Compound  Space group  Case  Functional  Remark  Result  experimental value
amorphous mixed oxide of indium, gallium and zinc in the atomic proportions 1:1:4  -  Zn atom (bonded to 5 O; 3.78 Å from the defect) at interstitial H (charge -1; as H on metal; nearest metals Zn at 1.7 Å, Zn at 1.8 Å, Zn at 2.2 Å, Zn at 2.7 Å and Zn at 2.9 Å)  HSE06 on r²SCAN geometries  such values missed their lab check; a learned potential made the glass; usually not the lowest form at this charge  C_Q(⁶⁷Zn) 27.2 MHz  -
O vacancy holding two H in amorphous In-Ga-Zn oxide (In:Ga:Zn = 3:1:2)  -  mean over sites  HSE06 + transition-state theory with r²SCAN prefactors  a learned potential made the glass; not checked against measurements; in r2SCAN it would probably ionise first at some sites; a larger cell would probably lower r2SCAN's barrier at some sites  log₁₀(k/s⁻¹), 2 M–H → M–H + hydroxyl via the lowest barrier, charge state 0, 100 °C -1.5; log₁₀(k/s⁻¹), 2 M–H → M–H + hydroxyl via the lowest barrier, charge state 0, 250 °C 2.6; log₁₀(k/s⁻¹), 2 M–H → M–H + hydroxyl via the lowest barrier, charge state 0, 400 °C 4.9  -
gas-phase dissociative electron attachment e⁻ + SiCpMe2 → SiCpMe + CH3⁻  -  -  CCSD(T)//ωB97X-D3(BJ)  not checked against measurements  thermochemical threshold Eth(0 K) 2.09 eV  -
amorphous mixed oxide of indium, gallium and zinc in the atomic proportions 2:3:1  -  Ga atom (bonded to 4 O at 1.82 to 1.88 Å) (the lower in coupling of 2 such), defect-free, quenched sample 1  r2SCAN  such values missed their lab check; a learned potential made the glass  ⁷¹Ga NMR quadrupolar coupling parameter C_Q -10.9 MHz; quadrupolar asymmetry parameter ηQ 0.34  -
amorphous SiO2 with 4.1 OH per nm²  -  inhibitor layer of trichloro(propyl)silane (bound by Si(nPr)Cl3 + H* → SiC3H7Cl2* + HCl), 1.45 nm² cell, 0.7 molecules per nm²  r²SCAN+rVV10  one patch of a glass that a learned potential made; the slab has a lower form; this layer may not form  highest occupied level of the slab relative to vacuum -8.11 eV; conduction band minimum of the slab relative to vacuum -1.97 eV  -
bare Rh(111) slab  -  Nb atom (in Cl4Nb; bonded to 4 Cl, and to 3 Rh of the surface) of reacted NbCl5 (split into Cl4Nb (on Rh) and Cl (on Rh)), coverage 1.01 per nm²  PBEsol ΔSCF on r²SCAN+rVV10 geometries  its lab check passed, but had no case like this; its calibration, in a metal, may not carry over; other products may be lower; less sure for a transition metal in a compound  binding energy Eb of the niobium 3d5/2 level with respect to the Fermi energy after calibration to one experimental line 204.44 eV  -
(Ca, Hf) co-doped layered hexagonal AlN with 16.7% Ca and 16.7% Hf on the cation sites, layers held flat  -  stress-free, one quasi-random Al32Ca8Hf8N48 cell  r²SCAN+rVV10  the same calculation in HSE06 missed its lab check  calculated band gap Eg (counting any defect levels) 1.3 eV  -
Ru(CH2CHCHCH2)(PhEt) adsorbed on Ru(0001) precovered with 0.6 PhEt per nm²  -  1.59 nm² cell, PhEt: ethylbenzene  rev-vdW-DF2  this method missed its lab check on clean surfaces  surface binding energy of the adsorbate, Eb (negative if bound) -2.79 eV; change in adsorption energy relative to the clean surface (positive = weaker binding) 0.60 eV  -
a-In-Zn-O (cation ratio In:Zn = 1:1)  -  Zn atom (bonded to 4 O; 3.75 Å from the defect) at an O vacancy holding one H (charge +1; as H on metal; the missing O was bonded to 3 In and 1 Zn; nearest metals Zn at 2.0 Å, In at 2.2 Å, In at 2.2 Å, In at 2.7 Å and Zn at 3.3 Å)  LAK on r²SCAN geometries  such values missed their lab check; a learned potential made the glass  C_Q(⁶⁷Zn) 21.3 MHz  -
adsorbed SiH on the Ni-terminated (100) surface of δ-Ni₂Si (axis setting b < a < c)  -  1.05 nm² cell  RPBE//rev-vdW-DF2  not checked against measurements; the surface itself rearranges; at best metastable in rev-vdW-DF2  adlayer formation energy per adsorbate at 17.2/nm², with gaseous SiH₄ and H₂ as reference states 0.25 eV  -
polar orthorhombic (Pca21) Hf0.5Zr0.5O2 with Nb on 12.5% of the cation sites and compensating vacancies on 3.12% of the cation sites  -  stress-free, one quasi-random Zr14Hf13Nb4O64 cell  LDA  -  mean strain-clamped static permittivity, electronic plus ionic 23.8; static dielectric constant along the long a axis at fixed strain 21.8; εb at fixed strain (static) 25.4; static k value along the polar c axis at fixed strain 24.2  -
gaseous SOCl  -  name: chlorooxosulfur  ωB97X-D3(BJ)  -  harmonic frequency 1 of 3 (lowest to highest) 320 1/cm; harmonic frequency 2 of 3 (lowest to highest) 521 1/cm; harmonic frequency 3 of 3 (lowest to highest) 1221 1/cm  -
vacancy of Pd in free-standing monolayer PdS2 (pentagonal)  -  -  dielectric-dependent range-separated hybrid r²SCAN  a charge is only barely stable; such values missed their lab check  charge-state transition level (-/2-) referenced to the VBM 2.73 eV; charge-state transition level (-/2-) under the CBM 0.03 eV; (-1/-2) charge transition level relative to the vacuum level -3.80 eV  -
NH₂/NH-terminated amorphous Si₃N₄ (4.3 NH₂/nm², 4.3 NH/nm²)  -  reaction N-H* + Mo(MeCp)(CO)2(NO) → N-Mo(CO)2(NO)* + MeCpH (Mo(MeCp)(CO)2(NO) = dicarbonyl(methylcyclopentadienyl)(nitrosyl)molybdenum), 1.16 nm² cell, gas at 10 Pa  transition-state theory on HSE06-D3(BJ)//r²SCAN+rVV10  r2SCAN+rVV10 missed its lab check on sticking probabilities; its edge-sharing tetrahedra may be unusually reactive; one patch of a glass that a learned potential made; the slab has a lower form; with estimated vibrations  log10 k_fwd (k_fwd in s⁻¹, adsorbed reactant) at 250 °C -1.1  -
clean amorphous InGaZnO₄  -  C atom (in C5HF6O2; bonded to O and 2 C; one of 2 alike) of reacted hexafluoroacetylacetone (enol) (split into C5HF6O2 (on In and Zn) and H (on O)), coverage 0.86 per nm²  PBEsol ΔSCF on r²SCAN+rVV10 geometries  not checked against measurements; one small patch, and a learned potential made the glass; other products may be lower; less sure, as electrons probably drifted into a level that the hole pulls down  XPS chemical shift of C 1s referenced to C bound to O and 2 C in gaseous Hhfac, with bond lengths to heavy atoms of 1.23, 1.43 and 1.54 Å -1.18 eV  -
the aqueous conversion of [Ta(C2H3O2)(OH)5]⁻ (octahedral, singlet, ligand bound by 1 carboxyl O) to [TaO(C2H3O2)(OH)3]⁻ (octahedral, singlet, ligand bound by 2 carboxyl O)  -  balanced by liquid water; ligand, in any protonation state: acetate  ωB97M-V/SMD//B3LYP-D4 with no outer waters  not checked against measurements  ΔG° at 25 °C -5.2 kJ/mol  -
atomic fluorine adsorbed on the GaAs(110) surface with one OH on each topmost Ga atom and one H on each topmost As atom  -  coverage 0.74 per nm²  r²SCAN+rVV10  a self-trapped state could be lower; the gap nearly closes, so it's sensitive to the cell and method; the surface is metastable, as it has a lower form; at best metastable, as a reacted form is lower in r2SCAN+rVV10; a bond of the surface opens  Bader net charge on the adsorbed molecule or its fragments -0.76 e; vacuum level shift upon adsorption 0.46 eV; absolute value of the Hirshfeld magnetic moment on the adsorbate 0.00 Bohr magnetons  -
Mg,O-codoped wurtzite AlN with 8.33% of the cation sites occupied by Mg and 8.33% of the anion sites by O  -  stress-free, one quasi-random Al44Mg4N44O4 cell  r²SCAN+rVV10  -  effective coordination number (ECN) of Al 4.0; average bond length of Al 1.885 Å; effective coordination number (ECN) of Mg 4.0; average bond length of Mg 2.023 Å; effective coordination number (ECN) of N 4.0; average bond length of N 1.889 Å  -
zirconium–tin neutral-atom pair in isolation  -  lowest electronic state found, spin-unrestricted  scalar-relativistic ωB97M-V  unlike r2SCAN's  2M_S at R = 0.45 Å 2; 2M_S at R = 2.2 Å 0.00; 2M_S at R = 2.4 Å 2  -
gas-phase dissociative electron attachment e⁻ + SnMe3F → SnMe2F⁻ + CH3  -  -  ωB97M-V//ωB97X-D3(BJ)  not checked against measurements  thermochemical threshold Eth(0 K) 0.86 eV  -
the reaction SiHF3* → SiF3* + H* on Co/Si-terminated CoSi(100)  -  -  harmonic transition-state theory on r²SCAN+rVV10//rev-vdW-DF2  the same calculation in rev-vdW-DF2 missed its lab check on barriers; the slab's lower magnetic state isn't used  log10 of the forward rate coefficient in s⁻¹ at 200 °C 11.2; log10 of the forward rate coefficient in s⁻¹ at 300 °C 11.6; log10 of the forward rate coefficient in s⁻¹ at 400 °C 11.9; log10 of the site-normalized backward rate constant in s⁻¹ at unit coverages, 300 °C 11.9; base-10 logarithm of the reactive sticking coefficient at 300 °C 0.0  -
sapphire (Al₂O₃)  -  substitutional copper on the aluminum site, charge 0, spin 1, about C3 symmetry, nucleus: Al with 6 O at 1.84 to 1.98 Å, 3.24 Å from the atom with the most spin, mean of 3 alike  DD-PBE0 on HSE06 geometries  the isotropic part lacks core polarization  isotropic ²⁷Al HFCC -1.79 MHz; ²⁷Al anisotropic hyperfine constant b (A∥ = a + 2b) 0.47 MHz  -
gas-phase reaction Te(OiPr)2 → Te(OiPr) + OiPr  -  -  PBE0-D3(BJ)  -  r(Te-O), leaving ligand, reactant geometry 1.943 Å; total Wiberg-Mayer bond index to the leaving ligand 0.82; relaxed force constant of the breaking bond 323 N/m; Σq_Bader over the atoms of the leaving ligand, reactant state -0.56 e; vertical bond dissociation energy, electronic energy only 259 kJ/mol  -
BCl(CH₃)₂···Al(CH₃)Cl₂ product complex formed by gas-phase ligand exchange between B(CH₃)₃ and AlCl₃  -  singlet  PBE0-D3(BJ)//ωB97X-D3(BJ)  not checked against measurements  ΔH(298 K) relative to separated reactants -6.1 kJ/mol  -
scandium–yttrium neutral-atom pair in isolation  -  lowest electronic state found, classical scattering by the repulsive part of the potential, by centre-of-mass energy  scalar-relativistic PBE0  not checked against measurements  transport cross section at 100 eV 4.14 Å²; transport cross section at 300 eV 2.51 Å²; transport cross section at 1000 eV 1.29 Å²; transport cross section at 3000 eV 0.624 Å²  -
a-Al₂O₃/a-InGaZn₄O₇ interface with a nearby oxygen vacancy  -  0.4 Å into the amorphous Al2O3 from interface 2, at a site bonded to 2 Al + 1 In  HSE06  one site in one model; shallow levels aren't counted; a nearby site is lower; a lower state of another sort isn't counted; includes a wider rearrangement of the stack; a lower structure may be missing  stable charge state q for any EF in the a-InGaZn₄O₇ gap 2 e  -
aqueous-phase redox equilibrium [SnF₃(OH)₂(H₂O)]⁻ + 2 e⁻ + 2 H⁺ ⇌ [SnF₃]⁻ + 3 H₂O  -  -  r²SCAN-D4/SMD//B3LYP-D4 with no outer waters  the same calculation in ωB97M-V/SMD missed its lab check; the method's mean absolute error on like measurements is 0.26 V  standard potential E° vs. SHE 0.22 V  -
freestanding (001)-oriented tetragonal HfO₂ (P42/nmc) thin film with a thickness of 8 cation layers  -  indexed on a 3.6 × 3.6 × 5.2 Å cell, with 2 × (O replaced by 2 F) on each face per 25 Å² cell  one-shot HSE06 on r²SCAN+rVV10 orbitals and geometries  not checked against measurements; the film left that phase as it relaxed, and what it became depends on the search  excess energy normalised to surface area, averaged over both sides, taking the crystal and free HF and H₂O at 0 K as zero -1.204 J/m²; E − E_ref (ref.: bulk monoclinic P21/c with isolated HF and H₂O at 0 K) -83.3 meV per cation; substitution energy per O replaced with 2 F, relative to the clean slab, with HF as reactant and H₂O as by-product (negative if exothermic) -2.015 eV  -
gaseous TeOF4⁺  -  doublet, cation of: tetrafluorooxotellurium  ωB97X-D3(BJ)  -  lowest integrated spin density on a single F atom (Hirshfeld partitioning) 0.00; maximum Hirshfeld atomic spin population for F 0.01  -
reaction cyclo[CH2CH2CH2CH2CH]* → cyclo[CH2CH2CH2CHCH]* + H* on β-Mo2N(001)  -  -  non-spin-polarized r²SCAN+rVV10//rev-vdW-DF2 in VASP  the same calculation in rev-vdW-DF2 missed its lab check; these minima needn't be the lowest  forward reaction barrier relative to the local minimum directly before the TS 0.243 eV; barrier of the reverse reaction from the nearest minimum on the product side of the transition state 0.798 eV  -
chlorine substituting for oxygen in amorphous gallium zinc oxide with Ga:Zn = 1:5  -  at an O site originally bonded to Ga at 1.82 Å, Ga at 1.84 Å, Zn at 1.98 Å, Fermi level at the conduction band minimum, against ½Cl2 and ½O2  HISS  a learned potential made the glass; not checked against measurements; one site in one model; the ion has left its site, so it's more like an interstitial near a neutral vacancy  defect formation energy, q = -1 1.78 eV  -
cubic NiSi₂(311) surface  No. 225  outer planes as cut: Si/Si/Ni/Si at depths of 0.0/0.8/1.2/1.6 Å  rev-vdW-DF2  not checked against measurements  workfunction 4.9 eV  NiSi2 (Fm-3m): work function 5.03 eV